DFT results

crystal, space group, case, method, result
Sn3PbTe4, #221, -, SevenNet-0 (machine-learned potential), V/N 33.6 Å3/atom
TaTi3Si3Ge, #6, -, PBEsol, V/N 14.9 Å3/atom
KLiSnN2, P-4m2, +0.5% biaxial strain in the (100) plane, PBEsol, unit-cell edge length c 6.249 Å; mass per unit volume 3.738 g/cm3; mean nearest-neighbor separation 2.245 Å; minimum first-shell distance around Li 2.103 Å; longest Li–neighbour distance in the first coordination sphere 2.111 Å; perpendicular strain ε_⊥ along the (100) normal -0.232 %
Ti4GaAlC2, P-6m2, -, PBEsol, electronic density of states near the Fermi level (within about 0.2 eV) 0.339 states/eV per atom